DFT results

Q: What does r2SCAN give for the Ba-Mg-In compound BaMgIn3 (space group I-4m2) (+1% (001) biaxial strain)?
A: The length of lattice vector a is 4.887 Å, the unit-cell parameter c is 12.53 Å, the density ρ is 5.617 g cm⁻³, the average nearest-neighbor distance is 3.086 Å, the shortest Ba–X distance (X in the first shell) is 3.741 Å and the maximum first-shell bond length around barium is 3.973 Å.

Q: What does PBEsol give for ZnCdHg3STe4 (space group Cm)?
A: The K0 is 46 GPa.

Experiment gives ZrSi2 (Cmcm) a band gap of 0 eV (metallic, no gap).
Q: What does HSE06 give for ZrSi2 (zirconium disilicide) (space group P6422)?
A: The theoretical E_gap is 0.00 eV.

Task: estimate the v2-sregTM result for the Cu-Au-Ag compound Cu2Au2Ag (space group C2/c).
Answer: mean density of states in a window of roughly ±0.2 eV centred on EF 0.272 states/eV per atom

Task: estimate the PET-OMat-S (machine-learned potential) result for yttrium titanium gallium germanide (Y4Ti4Ga3Ge) (space group I4mm).
Answer: V/N 21.6 Å^3/atom

Q: What does HSE06 give for NbLi3Se2Te2 (space group Cmm2)?
A: The theoretical smallest direct gap is 2.827 eV.

Q: What does rev-vdW-DF2 give for InSCl (space group R3m)?
A: The theoretical E_gap is 1.78 eV.

Q: What does PBEsol give for Sc6AsP2Se3 (space group C2/m)?
A: The mean density of states in a window of roughly ±0.4 eV centred on EF is 0.386 states/eV per atom, the Voigt–Reuss–Hill shear modulus is 61.99 GPa, the Hill-averaged Young's modulus is 153.5 GPa, the highest zone-center phonon frequency of the computed cell is 312.9 cm-1, the enthalpy of mixing ΔH_mix from the P4/mmm end members Sc2AsSe and Sc2PSe is -1.187 meV/atom and the Poisson's ratio (Voigt–Reuss–Hill average) is 0.238.

Task: estimate the HISS result for Zn2Cu (space group P4/nmm) (-2.4% biaxial strain in the (001) plane).
Answer: theoretical E_gap 0.00 eV

Q: What does HSE06 give for Ba2MgCdGa6 (space group C222)?
A: The formation enthalpy is -0.43 eV/atom.

Q: What does PBEsol give for the Ru-Rh compound Ru2Rh (space group P-6m2)?
A: The minimum optical phonon frequency ω_min at the Γ point (imaginary modes negative) is 86.00 cm-1.

Q: What does PBEsol give for strontium scandium ruthenium germanide (SrScRu2Ge2) (space group P4mm)?
A: The minimum optical phonon frequency ω_min at the Γ point (imaginary modes negative) is 104.1 cm-1, the phonon contribution to the basal-plane electrical resistivity at 300 K is 78.07 micro-ohm cm, the phonon contribution to the c-axis resistivity at 300 K is 72.40 micro-ohm cm, the λep is 0.389 and the electronic mean free path at T = 300 K is 3.377 nm.

Task: estimate the r2SCAN result for magnesium manganese mercury telluride (MgMn2Hg2Te5) (space group Imm2) (remark: not the ground state).
Answer: minimum optical phonon frequency ω_min at the Γ point (imaginary modes negative) 20.74 cm-1

Q: What does HSE06 give for the Nb-Mn-Ru compound Nb2MnRu (space group Fm-3m)?
A: The Poisson's ratio (Voigt–Reuss–Hill average) is 0.312, the aggregate compressional wave velocity VP is 6.403 km s⁻¹, the transverse sound velocity vt of the polycrystalline aggregate is 3.349 km s⁻¹ and the Debye temperature from elastic constants is 453.2 K.

Q: What does HSE06 give for scandium titanium boride (ScTi2B6) (space group P6/mmm) (remark: doubtful: it includes the strain energy of another functional's geometry)?
A: The formation enthalpy is -1.06 eV/atom.

Q: What does PET-MAD-S 1.6 (machine-learned potential) give for TiW2SiC4 (space group P3m1) (+2% (0001) biaxial strain)?
A: The V/N is 12.4 Å^3/atom.